r²SCAN+rVV10 gives the etch step *Ir + *OH + HCl(g) → *Ir-Cl + H2O(g) (HCl turning OH into H2O; once the site has reacted with 1 HCl) on bare IrO2(110) (1.20 nm² cell) (remark: not checked against measurements; a better way to the gas may need less) an E_des of the gaseous product of 2.72 eV.

a collision-limit estimate on r²SCAN-D4//PBE0-D3(BJ) gives the gas-phase reaction GaMe2Cl → GaMe2 + Cl (remark: not checked against measurements) an upper limit of log10 k∞ (k∞ in s⁻¹) at 200 °C of -33.5, an upper limit of log10 k∞ (k∞ in s⁻¹) at 300 °C of -24.7 and an upper limit of log10 k∞ (k∞ in s⁻¹) at 400 °C of -18.6.

r²SCAN+rVV10 predicts that an otherwise bare Y₂O₃(111) slab in the bixbyite structure carrying 6.2 adsorbed HCl per nm² (1.94 nm² surface cell) (remark: a rebuilt layer, which a real surface needn't reach) has an E_vac(modified) − E_vac(unmodified), each relative to the potential deep in the slab of 1.00 eV.

rev-vdW-DF2 gives the reaction AlH(CH3)2F* + RuF4* → Al(CH3)2F* + RuHF4* on Al-terminated RuAl(100) (remark: the barrier may be too low, as DFT didn't follow the whole path; a much lower path may exist) an Al-H bond length in the transition state (breaking bond) of 1.70 angstrom, a H-Ru bond length in the transition state (forming bond) of 2.21 angstrom, an imaginary frequency of the transition state (magnitude, rigid slab) of 67 cm^-1, a net charge on the adsorbate at the saddle point (Bader partitioning) of -3.58 e and a ZPE difference between transition state and initial state of -0.04 eV.

HSE06 on r²SCAN+rVV10 geometries predicts that a free-standing (110) film of 6 cation layers cut from tetragonal (P42/nmc) Hf0.5Zr0.5O2 (indexed on a 3.6 × 3.6 × 5.2 Å cell, Hf and Zr in alternate planes, with 1 NH3 taken up on each face per 26 Å² cell) (remark: this method missed its lab check; it may have no barrier to the lower form; sensitive to the arrangement of H; only metastable; the k-mesh can miss a band edge) has an E_vac − E_VBM(bulk) averaged over both surfaces of 7.41 eV.

ωB97M-V/SMD//B3LYP-D4 predicts that the reaction H₂O + SiH(OH)(GeH₃)₂ → SiH(OH)₂(GeH₃) + GeH₄ in aqueous solution (1 M in pure H2O, no dissociation, no explicit solvent waters) (remark: checked against only a few measurements) has a free energy of reaction ΔGr (T = 25 °C) of -95.9 kJ/mol and an electronic reaction energy ΔE of -79.5 kJ/mol.

DFT (r2SCAN) gives the point defect Ru_C in 4H-silicon carbide (4H, C(k) site, neutral charge state) a Ru off-site displacement Δr of 0.08 angstrom.

scalar-relativistic r²SCAN predicts that the phosphorus–osmium neutral-atom pair in isolation (lowest-energy state found, μ > 0 for Os(δ+) polarity) has a dipole at 0.6 Å internuclear separation of 0.10 D, a dipole at 0.7 Å internuclear separation of 0.65 D, a dipole at 0.8 Å internuclear separation of 1.47 D, a dipole at 0.9 Å internuclear separation of 1.81 D, a dipole at 1 Å internuclear separation of 2.38 D and a dipole at 1.1 Å internuclear separation of -2.13 D.

r²SCAN-D4/SMD//B3LYP-D4 gives the aqueous SiF₃-H + HF reaction (Si-H cleavage) (explicit solvation by 3 further H2O, 1 mol dm⁻³ etchant, by an associative mechanism) (remark: this method missed its lab check) a Gibbs free energy of the reactant complex relative to the separated reactants at 25 °C of 29.5 kJ/mol, a G_rel of the 1st intermediate (adduct, T = 25 °C, referenced to separated reactants) of -4.8 kJ/mol, a ΔG‡(TS2) with respect to the separated reactants for Si–O bond formation at 25 °C of 22.9 kJ/mol, a free energy of intermediate 2 (an adduct) with respect to the isolated reactants at 25 °C of 15.8 kJ/mol, a Gibbs energy of the third transition state relative to the separated reactants (Si-H breaks and H transfer, 25 °C) of 29.4 kJ/mol and a Gibbs free energy of the product complex relative to the separated reactants at 25 °C of -92.2 kJ/mol.

ωB97M-V//PBE0-D3(BJ) gives the gas-phase reaction TiH(NEtMe)3 → Ti(NEtMe)2 + HNEtMe (remark: not checked against measurements; the saddle lies below the separated products; the program warned about an electronic state; the products need a change of spin) a ΔH‡ (298 K), one step of 197.7 kJ/mol, a single-step Gibbs free energy barrier at 298 K and 1 bar of 195 kJ/mol, a single-step Gibbs free energy barrier at 500 K and 1 bar of 194 kJ/mol and a single-step Gibbs free energy barrier at 700 K and 1 bar of 194 kJ/mol.

DD-RSH-CAM gives the point defect Moᵢ in GaSb (gallium antimonide) (remark: an unsure finite-size correction; a lower state may be missing; spin-orbit coupling matters here, and is left out; less sure for a partly filled d or f shell; this method missed its lab check) an E(0/+) - E_VBM of 0.40 eV and a donor ionization energy (0/+) of 0.61 eV.

transition-state theory on r²SCAN+rVV10 gives MoO2Br2 adsorbed on amorphous Si₃N₄ with surface densities of 4.3 NH₂ and 4.3 NH per nm² (cell footprint 1.16 nm², gas pressure set to 10 Pa) (remark: not checked against measurements; one patch of a glass that a learned potential made; the slab has a lower form) a log10 of the equilibrium site occupancy (fraction of sites) by the intact molecule at 250 °C, neglecting reactions of -0.6.